First-principles data

At the PBE level, SnSiGe2 in P3m1 (-2.4% uniaxial strain along [11-20]) shows a mean transverse strain of 0.546 %.
At the PBE level, NiCo2V3Si3 in P3m1, #156 (-0.8% [1-100] uniaxial strain) shows a mean transverse strain of 0.219 %.
At the PBE+D3(BJ) level, Bi2Sb2S3Se3 in R3m, #160 (+1.5% [1-100] uniaxial strain) shows a mean transverse strain of -0.498 %.
At the PBEsol level, zinc silicon nitride in P3m1, #156 (-1.6% [1-100] uniaxial strain) shows a mean transverse strain of 0.414 %.
According to PBEsol, layered TiLiO2 (+0.8% [1-100] uniaxial strain) has a mean transverse strain of -0.168 %.
At the r2SCAN level, Al2In3Sc2N7 in R3m, #160 (+1.5% [0001] uniaxial strain) shows a mean transverse strain of -0.254 %.
According to PBEsol, SnKS2 in R-3m, #166 (+2% [0001] uniaxial strain) has a mean transverse strain of -0.654 %.
According to rev-vdW-DF2, ZnPbSSe in P3m1, #156 (-1.5% [0001] uniaxial strain) has a mean transverse strain of 0.044 %.